We ran DD-r2SCAN on a vacancy–lanthanum defect pair (V<sub>O</sub>–La<sub>Zr</sub>) in HZO (HfZrO<sub>4</sub>) (space group Pc) (on the O site with 1 Hf + 2 Zr neighbours at a mean 2.11 Å, net spin 0 μB at charge +1 and 1 μB at charge 0) (remark: the host also self-traps holes; such values missed their lab check) and found that its spectral width of the emission at T = 0 K (h⁺ capture, initial q = 0) is 0.51 eV.